Computed values

rutile GeO2 [P42/mnm], Hg on Ge's site, charge -1, spin 1/2, about D2h symmetry, nucleus: Ge with 6 O at 1.85 to 1.90 Å, 3.45 Å from the atom with the most spin, mean of 4 alike
functional: DD-PBE0 on HSE06 geometries
germanium-73 quadrupole coupling constant (QCC): 11.8 MHz
Voronoi spin population of the atom: 0.000 electrons